First-principles data

Sulfur on the selenium site (3-fold site) in Sb8Se3 [C2/m] (1-in-9 replacement) was studied in HSE06+D3(BJ), where its density of states N(E) averaged over approximately EF ± 0.4 eV equals 0.121 states/eV per atom. Within r²SCAN, a neutral vacant yttrium site in LaYGaAl [F-43m] (32 atoms/cell) is found to have a density of states N(E) averaged over approximately EF ± 0.4 eV of 0.520 states/eV per atom. ZrFeH [Pmma] was studied in AM05, where its density of states N(E) averaged over approximately EF ± 0.4 eV equals 0.619 states/eV per atom, its degree of spin polarisation around EF equals 9.57 % and its largest atomic spin magnetic moment equals 1.247 μB. Pb substituting for W in WP2 [Cmc21] (1 in 12) was studied in LDA, where its density of states N(E) averaged over approximately EF ± 0.4 eV equals 0.280 states/eV per atom. Iodine on the sulfur site (site 3 of 4) in TiMoS2Se2 [Pm] (I doping level: 25%) was studied in MS0, where its density of states N(E) averaged over approximately EF ± 0.4 eV equals 0.549 states/eV per atom. Within PBEsol, In substituting for Si in Zr2Ti2GeSi [P4mm] (1 in 4) is found to have a density of states N(E) averaged over approximately EF ± 0.4 eV of 0.876 states/eV per atom. Pd2AuBi [Fm-3m] was studied in HSE03, where its density of states N(E) averaged over approximately EF ± 0.4 eV equals 0.301 states/eV per atom. Iron on the rhodium site in Zr5Rh2Pt [Fmmm] (1-in-8 replacement) was studied in r²SCAN, where its density of states N(E) averaged over approximately EF ± 0.4 eV equals 1.000 states/eV per atom. Ti substituting for Nb in Ta2NbMo5 [I4/mmm] (1 in 4) was studied in PBEsol, where its density of states N(E) averaged over approximately EF ± 0.4 eV equals 0.607 states/eV per atom. Within r²SCAN, Ca3Pd2Au [Cmmm] is found to have a density of states N(E) averaged over approximately EF ± 0.4 eV of 0.343 states/eV per atom. Hf5Si3 [P6_3/mcm] was studied in r²SCAN+SOC, where its density of states N(E) averaged over approximately EF ± 0.4 eV equals 0.460 states/eV per atom. Within vdW-DF2, thallium on the aluminum site (4-fold site) in Sr2Ag4ZnAl3 [P-4m2] (1-in-12 replacement) is found to have a density of states N(E) averaged over approximately EF ± 0.4 eV of 0.548 states/eV per atom.